{"compound": "Ca-doped, O-deficient tetragonal ZrO₂ (P42/nmc) with Ca on 3.12% of cation sites and compensating vacancies on 1.56% of O sites", "system": "Zr₃₁CaO₆₃ SQS supercell, one configuration, matched to the polar phase's (001) plane at 0% biaxial strain, own lowest-energy orientation", "method": "DFT-r2SCAN", "remark": "not checked against measurements", "calculated band gap (counting any defect levels) [eV]": 4.4}
{"compound": "free-standing TiO₂(101) thin film (rutile, P42/mnm, 6 cation layers)", "system": "2×1 surface unit cell, area 50 Å², H₂O adsorbed on both sides, 7 on each", "method": "r²SCAN on r²SCAN+rVV10 geometries", "remark": "the same calculation in r2SCAN+rVV10 missed its lab check", "surface energy (mean of both faces, relative to the crystal and free H2O at 0 K) [J/m²]": -0.9, "energy change from the bare film (per H2O taken up, negative if favorable) [eV]": -0.953}
{"compound": "zirconium monosilicide (ZrSi)", "space_group": "#63", "system": "Zr-site vacancy", "method": "RPBE", "remark": "the same calculation in r2SCAN missed its lab check on diffusion in compounds; a lower path may exist", "migration barrier (along a) [eV]": 3.17, "activation energy of diffusion, formation plus migration (along a, stoichiometric crystal at 300 °C) [eV]": 5.27, "migration barrier (along b) [eV]": 4.49, "activation energy of diffusion, formation plus migration (along b, stoichiometric crystal at 300 °C) [eV]": 6.59, "migration barrier (along c) [eV]": 3.17, "activation energy of diffusion, formation plus migration (along c, stoichiometric crystal at 300 °C) [eV]": 5.27}
{"compound": "clean Cu(111)", "system": "reaction [C2H3O2]* + HfI4 → I* + [C2H3O2]HfI3* at a full inhibitor layer of acetic acid (bound by AcOH → C2H3O2* + ½ H2; 6.7 per nm²), less one molecule per cell,, surface cell area 1.48 nm²", "method": "optB88-vdW//r²SCAN+rVV10", "remark": "not checked against measurements; the top may be a constrained point on the way into the layer", "transition-state energy (relative to the separated reactants) [eV]": 0.01}